Computed values

- m-HfO<sub>2</sub>, La on the Hf site, net magnetization 1 μB (q = 0), 0 μB (q = -1): DFT (r2SCAN) mass-weighted displacement ΔQ between the charge states (0/-1) 3.23 amu^½ Å, largest displacement of an atom between the charge states (0/-1) 0.20 Å